Calculated properties

With r2SCAN molecular dynamics, we obtain for the recoil ejection of Cl from the surface of non-crystalline HfO2 bearing 6.7 OH nm⁻², then with Cl in place of OH at 1.7 nm⁻² (outward normal impulse on the chlorine atom, bound to the surface via 2 hafnium neighbors and recessed 2.32 Å from the highest atom, recoil energy 6.859 eV, one trajectory in a 1.19 nm² cell at 0 K) (remark: a learned potential made the glass) a peak restoring force on Cl of 1.56 eV/Å, an upward displacement of the Cl atom at maximum force of 0.96 Å, an outgoing angle θ_out measured from the normal as the Cl gets clear of the surface of 9 °, an E_∥ of Cl as it clears the surface of 0.07 eV, a kinetic energy in the slab upon escape of the chlorine atom of 0.26 eV and a largest substrate-atom displacement u_max at the instant the emitted Cl gets clear of 1.20 Å. Calculations on the recoil ejection of Cl from the surface of initially bare Mo(100), then modified (added Cl: 20.2 per nm²) (kick along the outward normal to the Cl atom, which has 1 Cl-Mo bond to the surface and lies 2.27 Å below the highest atom, 0.79 nm² cell at 0 K, one trajectory after a recoil of 5.484 eV) with r2SCAN molecular dynamics yield a peak restoring force on Cl of 1.43 eV/Å, an upward displacement of the Cl atom at maximum force of 0.61 Å, an outgoing angle θ_out measured from the normal as the Cl gets clear of the surface of 29 °, an E_∥ of Cl as it clears the surface of 0.31 eV, a kinetic energy in the slab upon escape of the chlorine atom of 0.47 eV and a largest substrate-atom displacement u_max at the instant the emitted Cl gets clear of 0.71 Å.